Simulation summary

Q: What does r2SCAN meta-GGA give for orthorhombic RuV$_{12}$Ge$_3$ in Pmmm, orthorhombic?
A: The energy of formation is -0.36 eV per atom.